Calculated properties

compound	space group	case	theory	remark	result
Pt-In compound PtIn5	C2/m, No. 12	Hg_In center (site 3 of 4), site fraction 1/20	DFT (PBEsol)	-	electronic density of states near the Fermi level (within about 0.4 eV) 0.281 states/eV per atom
Mo4S5Se2Te	Pm, No. 6	sheet, N = 2 layers	DFT (LDA)	doubtful	IP 4.81 eV
Ta-W compound Ta11W	Cmmm, No. 65	(010) facet, d_slab = 20.8 Å	DFT (r2SCAN)	-	electronic density of states near the Fermi level (within about 0.2 eV) 1.138 states/eV per atom
Fe2GeO5	Cmcm	(010) surface, 9.8 Å film	HSE12s	doubtful: it includes the strain energy of another functional's geometry	surface energy 1.23 J/m2